Q: What does RPBE give for Si diffusion along the Σ3 (112)[1-10] symmetric tilt grain boundary in bcc W (remark: the same calculation in r2SCAN missed its lab check)?
A: The activation enthalpy of diffusion in the [1-10] direction, including any defect formation enthalpy is 4.43 eV, the activation enthalpy of diffusion in the [11-1] direction, including any defect formation enthalpy is 4.36 eV, the minimum activation energy over directions, referenced to bulk diffusion is -0.33 eV and the activation energy in the easiest direction minus the bulk value, plus the segregation energy is -0.69 eV.

Task: estimate the RPBE result for Ru grain-boundary diffusion in fcc Cu along the Σ5 (210)[001] symmetric tilt boundary (remark: the same calculation in r2SCAN missed its lab check).
Answer: activation enthalpy of diffusion in the [001] direction, including any defect formation enthalpy 0.86 eV, activation enthalpy of diffusion in the [1-20] direction, including any defect formation enthalpy 0.96 eV, minimum activation energy over directions, referenced to bulk diffusion -1.34 eV and activation energy in the easiest direction minus the bulk value, plus the segregation energy -1.31 eV

Task: estimate the r2SCAN result for Si diffusion along the Σ9 (221)[1-10] STGB in fcc Ir (remark: this method missed its lab check).
Answer: activation enthalpy of diffusion in the [1-10] direction, including any defect formation enthalpy 0.98 eV, activation enthalpy of diffusion in the [11-4] direction, including any defect formation enthalpy 2.90 eV, minimum activation energy over directions, referenced to bulk diffusion -2.24 eV and activation energy in the easiest direction minus the bulk value, plus the segregation energy -2.94 eV

Q: What does r2SCAN give for Th diffusion along the coincidence interface of Ir(111) with N-terminated wurtzite AlN(000-1) (coincidence-site match of 4:3 surface cells, θ = 30°, AlN strain 1%, 1%) (remark: this method missed its lab check; an idealized interface; may depend on the cell's width)?
A: The activation enthalpy of diffusion in the [-101] direction, including any defect formation enthalpy is 3.13 eV, the activation enthalpy of diffusion in the [1-21] direction, including any defect formation enthalpy is 3.13 eV, the minimum activation energy over directions, referenced to bulk diffusion is 0.13 eV and the activation energy in the easiest direction minus the bulk value, plus the segregation energy is -4.53 eV.

Q: What does r2SCAN give for germanium diffusion along the CSL heterointerface of Rh(111) and O-terminated low-quartz SiO2(0001) (coincidence-site match of 13:4 surface cells, θ = 13.9°, SiO2 strain -1.5%, -1.5%) (remark: this method missed its lab check; an idealized interface; metastable, as the host can rebuild around the defect)?
A: The activation enthalpy of diffusion in the [-101] direction, including any defect formation enthalpy is 1.87 eV, the activation enthalpy of diffusion in the [1-21] direction, including any defect formation enthalpy is 1.87 eV and the minimum activation energy over directions, referenced to bulk diffusion is -1.21 eV.

Task: estimate the PBEsol result for B diffusion in bulk hcp Ru (remark: the same calculation in r2SCAN missed its lab check).
Answer: overall diffusion activation energy (migration plus any defect formation) 1.81 eV

Task: estimate the r2SCAN result for diffusive transport of indium along the Cu(111)/TiN(111) coincidence interface (TiN terminated by N) (coincidence-site match of 4:3 surface cells, θ = 30°, TiN strain -2.4%, -2.4%) (remark: this method missed its lab check; an idealized interface).
Answer: activation enthalpy of diffusion in the [-101] direction, including any defect formation enthalpy 0.87 eV, activation enthalpy of diffusion in the [1-21] direction, including any defect formation enthalpy 0.87 eV, minimum activation energy over directions, referenced to bulk diffusion -0.83 eV and activation energy in the easiest direction minus the bulk value, plus the segregation energy -0.86 eV

Q: What does PBEsol give for C diffusion along the Σ11 (332)[1-10] symmetric tilt grain boundary in bcc Mo (remark: the same calculation in r2SCAN missed its lab check)?
A: The activation enthalpy of diffusion in the [1-10] direction, including any defect formation enthalpy is 2.25 eV, the activation enthalpy of diffusion in the [11-3] direction, including any defect formation enthalpy is 1.27 eV, the minimum activation energy over directions, referenced to bulk diffusion is -0.06 eV and the activation energy in the easiest direction minus the bulk value, plus the segregation energy is -2.22 eV.

Q: What does rev-vdW-DF2 give for S diffusion along the coincidence interface of Ir(111) with two sheets of graphene (matched at 13:16 surface cells, rotated by 13.9°, graphene strained by -0.5% and -0.5%) (remark: the same calculation in r2SCAN missed its lab check; an idealized interface)?
A: The activation enthalpy of diffusion in the [-101] direction, including any defect formation enthalpy is 0.83 eV, the activation enthalpy of diffusion in the [1-21] direction, including any defect formation enthalpy is 0.83 eV, the minimum activation energy over directions, referenced to bulk diffusion is -2.04 eV and the activation energy in the easiest direction minus the bulk value, plus the segregation energy is -5.39 eV.

Q: What does PBEsol give for O diffusion along the coincidence interface of Ru(0001) with Ta-terminated WC-type TaN(0001) (coincidence-site match of 16:13 surface cells, θ = 13.9°, TaN strain 2.2%, 2.2%) (remark: the same calculation in r2SCAN missed its lab check; an idealized interface)?
A: The activation enthalpy of diffusion in the [2-1-10] direction, including any defect formation enthalpy is 1.97 eV, the activation enthalpy of diffusion in the [01-10] direction, including any defect formation enthalpy is 1.97 eV, the minimum activation energy over directions, referenced to bulk diffusion is 0.93 eV and the activation energy in the easiest direction minus the bulk value, plus the segregation energy is -2.89 eV.

Task: estimate the r2SCAN result for N diffusion along the coincidence interface of Ru(0001) with β-Si3N4(0001) (coincidence-site match of 25:3 surface cells, θ = 30°, Si3N4 strain 2.6%, 2.6%) (remark: this method missed its lab check; an idealized interface).
Answer: activation enthalpy of diffusion in the [2-1-10] direction, including any defect formation enthalpy 2.57 eV, activation enthalpy of diffusion in the [01-10] direction, including any defect formation enthalpy 2.57 eV, minimum activation energy over directions, referenced to bulk diffusion 1.57 eV and activation energy in the easiest direction minus the bulk value, plus the segregation energy -0.87 eV

Q: What does r2SCAN give for intragranular diffusion of Mo in bulk Rh (remark: this method missed its lab check)?
A: The overall diffusion activation energy (migration plus any defect formation) is 3.93 eV.

Q: What does rev-vdW-DF2 give for C diffusion along the coherent interface of Cu(111) with two sheets of h-BN (coincidence-site match of 1:1 surface cells, θ = 0°, BN strain 0.7%, 0.7%) (remark: the same calculation in r2SCAN missed its lab check; an idealized interface)?
A: The activation enthalpy of diffusion in the [-101] direction, including any defect formation enthalpy is 0.33 eV, the activation enthalpy of diffusion in the [1-21] direction, including any defect formation enthalpy is 0.33 eV, the minimum activation energy over directions, referenced to bulk diffusion is -0.75 eV and the activation energy in the easiest direction minus the bulk value, plus the segregation energy is -0.96 eV.

Q: What does PBEsol give for N diffusion in bulk hcp Ti (remark: the same calculation in r2SCAN missed its lab check)?
A: The overall diffusion activation energy (migration plus any defect formation) is 2.39 eV.

Task: estimate the r2SCAN result for Cu diffusion along the Ru(0001)/N-terminated TiN(111) coincidence interface (coincidence-site match of 16:13 surface cells, θ = 13.9°, TiN strain 0.3%, 0.3%) (remark: this method missed its lab check; an idealized interface; not relaxed in its magnetic state).
Answer: activation enthalpy of diffusion in the [2-1-10] direction, including any defect formation enthalpy 2.98 eV, activation enthalpy of diffusion in the [01-10] direction, including any defect formation enthalpy 2.98 eV, minimum activation energy over directions, referenced to bulk diffusion -1.76 eV and activation energy in the easiest direction minus the bulk value, plus the segregation energy -2.55 eV

Q: What does r2SCAN+rVV10 give for W diffusion along the coincidence interface of Ru(0001) with two sheets of graphene (near-coincidence match of 13:16 surface cells, in-plane rotation 13.9°, misfit accommodated by straining graphene -1% and -1%) (remark: the same calculation in r2SCAN missed its lab check; an idealized interface)?
A: The activation enthalpy of diffusion in the [2-1-10] direction, including any defect formation enthalpy is 3.89 eV, the activation enthalpy of diffusion in the [01-10] direction, including any defect formation enthalpy is 3.89 eV, the minimum activation energy over directions, referenced to bulk diffusion is -1.62 eV and the activation energy in the easiest direction minus the bulk value, plus the segregation energy is -2.02 eV.